DFT results

Ir (iridium) (Fm-3m), randomly distributed substitutional F on Ir sites, 12.0 defects per 100 lattice sites by PBEsol (remark: the lattice partly rebuilt itself on relaxing) => typical nearest-neighbour F–F separation 2.29 angstrom, typical interatomic distance from fluorine to the closest iridium atom 2.10 angstrom, typical nearest-neighbour Ir–Ir separation 2.62 angstrom
atomic F adsorbed on Al/Rh-terminated RhAl(110) precovered with 15.8 Al per nm², surface cell area 1.01 nm² by rev-vdW-DF2 (remark: this method missed its lab check on clean surfaces; the surface itself rearranges) => Ead (negative = bound) -5.67 eV, change in adsorption energy relative to the clean surface (positive = weaker binding) -0.95 eV
SiHCl3 adsorbed on Si-terminated PtSi(011) (axes b < a < c) precovered with 15.8 Si per nm², 1.58 nm² cell by r²SCAN+rVV10//rev-vdW-DF2 (remark: the same calculation in rev-vdW-DF2 missed its lab check on clean surfaces; the search may have missed a lower arrangement of the layer) => Ead (negative = bound) -0.44 eV, change in adsorption energy relative to the clean surface (positive = weaker binding) -0.02 eV
cubic boron arsenide, substitutional Y on the B site, charge state +2, Y relaxed off-center by r²SCAN + T-matrix (remark: not checked against measurements; rough, as its electronic state depends on the k-points; sensitive to a small gap between the defect's levels) => lowest frequency of resonant phonon scattering, identified from phase shifts, sharp or broad 2.0 THz